{"compound": "alpha-molybdenum ditelluride", "system": "Li_{Mo}", "method": "HSE06 hybrid DFT", "distance from the Li atom to its nearest neighbour, Te (charge 0) [Å]": 2.68, "displacement of the Li atom from the lattice site (charge 0) [Å]": 0.57, "distance from the Li atom to its nearest neighbour, Te (charge -1) [Å]": 2.66, "displacement of the Li atom from the lattice site (charge -1) [Å]": 0.55, "distance from the Li atom to its nearest neighbour, Te (charge -2) [Å]": 2.70, "displacement of the Li atom from the lattice site (charge -2) [Å]": 0.31}